Computed values

We ran r2SCAN on r2SCAN+rVV10 geometries on a surface Zn atom (bonded to 3 O, and to N of the adsorbate; 1.1 Å below the adsorbate-free surface's top heavy atom) beside the adsorbed product of the step O-H* + In(NMe2)3 → O-In(NMe2)2* + HNMe2 on hydroxylated wurtzite ZnO(0001) surface with 5.6 OH per nm² in bridge sites (adsorption density 0.92 nm⁻²) (remark: the slab has an unscreened polarization field; the product may have lower forms; less sure, as electrons probably drifted into a level that the hole pulls down) and found that its Bader charge on core-ionised Zn, counting the hole's positive charge is 1.79 e.